FeI$_2$, Ga replacing Fe (GaFe) in a sheet, under +0.5% of biaxial strain in its plane, 14.3% Ga by DFT-PBE (remark: not the ground state) => distance between the outermost atomic planes 3.443 Å, ⟨d$_{NN}$⟩ (dopant site, 6-fold coordination) 2.853 Å, ΔA$_{atom}$/A$_{atom}$ 0.000 %
W$_4$S$_7$Te in Cm by PBE+D3(BJ) => m$_h$* (harmonic average over directions) 0.755 m_e
CuAu-type InGaP$_2$, neutral missing In atom (VIn), 32-atom cell, from the pure elements by DFT-PBEsol (remark: doubtful: it includes the strain energy of another functional's geometry) => E$_f$ 4.11 eV
cubic perovskite BaMoO3 in Pm-3m by rev-vdW-DF2 => density of states N(E) averaged over approximately E$_F$ ± 0.4 eV 0.410 states/eV per atom
ZrTiGe$_2$ in P$\bar{6}$m2, (11$\bar{2}$0) surface plane, 7.9 Å film by PET-OMat-S (machine-learned potential) => surface formation energy 1.61 J m-2
In$_2$TeS in Pmn2$_1$, (100) surface plane, 6.3 Å film by rev-vdW-DF2 (remark: doubtful: it includes the strain energy of another functional's geometry) => surface formation energy 0.56 J m-2
In3GaTeSe3 in Cm by SevenNet-0+D3(BJ) (machine-learned potential) => formation energy from the elements -0.46 eV atom⁻¹
CsICl$_2$ in R$\bar{3}$m, (10$\bar{1}$0) surface plane, 5.4 Å film by HSE06@PBE => theoretical band gap E$_g$ 3.20 eV
Sn$_3$Si in P$\bar{4}$m2 by DFT-PBE => maximum phonon frequency at Γ (simulation cell) 304.5 cm⁻¹, ΔE$_{mix}$ vs. Fd$\bar{3}$m Si and Fd$\bar{3}$m Sn 107.3 meV per atom
BaSrNiWO$_6$ in F$\bar{4}$3m by DFT-PBEsol => formation energy from the elements -2.40 eV atom⁻¹
Au$_2$Ge$_2$Te$_5$ in P$\bar{3}$m1, (11$\bar{2}$0) surface plane, 4.2 Å film by DFT-PBE (remark: doubtful) => density of states N(E) averaged over approximately E$_F$ ± 0.2 eV 0.657 states/eV per atom
body-centered cubic Ta, (110) surface plane, 18.5 Å film by DFT-PBEsol => mean nearest-neighbor separation 2.804 Å, film thickness t from the outermost nuclear positions 16.07 Å, closest atom–atom distance 2.765 Å
Bi$_2$InSbS$_2$Te$_4$ in Pm, sheet, 1 layer by vdW-DF-cx (remark: doubtful) => E$_{vac}$ − E$_{VBM}$ 5.27 eV
Sc$_3$In$_2$GaN$_6$ in C2 by PET-OMat-S+D3(BJ) (machine-learned potential) => transverse acoustic velocity v$_T$ in polycrystalline form 4.230 km/s, Debye temperature (elastic) 620.3 K
FeSn2 in I4/mcm, (101) surface, 10.2 Å film by DFT-r2SCAN (remark: not the ground state; doubtful) => electron work function 4.19 eV
CoCuGe$_2$ in Pmn2$_1$, (100) surface plane, 8.7 Å film by DFT-PBEsol => electron work function 4.66 eV